Q: What does PBEsol give for wolframite-type scandium tantalate (uniaxial strain ∥ [100]: +2%)?
A: The total energy per atom referenced to zero strain is 2.296 meV/atom and the uniaxial stress σ (positive in tension) is 3.268 GPa.

Task: estimate the HSE06 result for chalcopyrite-type zinc tin antimonide (biaxially strained by +3.6% in the (001) plane).
Answer: total energy per atom referenced to zero strain 18.48 meV/atom and half-trace of the in-plane stress tensor (compression negative) 2.561 GPa

Task: estimate the SevenNet-l3i5 (machine-learned potential) result for purple gold (AuAl$_2$) (biaxially strained by +1.2% in the (001) plane).
Answer: total energy per atom referenced to zero strain 1.323 meV/atom and half-trace of the in-plane stress tensor (compression negative) 0.958 GPa

Q: What does rVV10 give for W2SeS2Te (space group Cm) (+1% uniaxial strain along [001], other dimensions held)?
A: The total energy per atom referenced to zero strain is 1.164 meV/atom and the uniaxial stress σ (positive in tension) is 1.724 GPa.

Q: What does r²SCAN give for alpha-zinc pyrovanadate (uniaxial strain ∥ [001]: -1%)?
A: The total energy per atom referenced to zero strain is 0.483 meV/atom and the uniaxial stress σ (positive in tension) is -1.164 GPa.

Q: What does rSCAN give for KNbO3 (space group P4mm) (-4.5% uniaxial strain along [001])?
A: The total energy per atom referenced to zero strain is 15.00 meV/atom and the uniaxial stress σ (positive in tension) is -3.942 GPa.

Task: estimate the r2SCAN+D3(BJ)-ATM result for hexagonal Al$_4$SiC$_4$ (uniaxial strain ∥ [11-20]: +1.5%).
Answer: total energy per atom referenced to zero strain 2.608 meV/atom and uniaxial stress σ (positive in tension) 4.965 GPa

Task: estimate the r²SCAN result for AlGa$_2$InSb$_4$ (space group Amm2) (-3% equibiaxial strain in (100), other strain components zero).
Answer: total energy per atom referenced to zero strain 22.99 meV/atom and half-trace of the in-plane stress tensor (compression negative) -4.282 GPa

Q: What does r²SCAN give for PbAg$_2$SrCl$_6$ (space group R-3) (uniaxial strain ∥ [1-100]: -1.5%)?
A: The total energy per atom referenced to zero strain is 0.371 meV/atom and the uniaxial stress σ (positive in tension) is -0.270 GPa.

Task: estimate the PBEsol result for calcium tungstate (CaWO$_4$) (space group I4$_1$/a) (uniaxial strain ∥ [001]: +1%).
Answer: total energy per atom referenced to zero strain 0.424 meV/atom and uniaxial stress σ (positive in tension) 1.067 GPa

Q: What does MACE-MPA-0 (machine-learned potential) give for BiTa$_2$K$_3$O$_9$ (space group P-3m1) (biaxially strained by +2.25% in the (0001) plane)?
A: The total energy per atom referenced to zero strain is 11.32 meV/atom and the half-trace of the in-plane stress tensor (compression negative) is 5.640 GPa.

Task: estimate the r²SCAN result for Mg$_2$SeTe (space group P3m1) (+4.5% shear, axes [0001] and [1-100]).
Answer: total energy per atom referenced to zero strain 2.481 meV/atom and stress in shear 0.585 GPa

Task: estimate the PBEsol result for NaLa2TaO6 (space group P21/c) (-2.4% biaxial strain in the (010) plane, other dimensions held).
Answer: total energy per atom referenced to zero strain 12.61 meV/atom and half-trace of the in-plane stress tensor (compression negative) -6.600 GPa

Task: estimate the r2SCAN+D3(BJ) result for Ga4TeSeS2 (space group Cm) (-1% isotropic strain within the (100) plane).
Answer: total energy per atom referenced to zero strain 1.889 meV/atom and half-trace of the in-plane stress tensor (compression negative) -1.235 GPa

Task: estimate the r2SCAN+SOC result for Al$_4$NiRhRu$_2$ (space group Pmm2) (uniaxial strain ∥ [100]: -2%).
Answer: total energy per atom referenced to zero strain 4.793 meV/atom and uniaxial stress σ (positive in tension) -5.977 GPa

Task: estimate the GFN1-xTB (tight binding) result for AlGa$_4$P$_4$As (space group Imm2) (biaxially strained by +0.8% in the (010) plane).
Answer: total energy per atom referenced to zero strain 1.212 meV/atom and half-trace of the in-plane stress tensor (compression negative) 1.071 GPa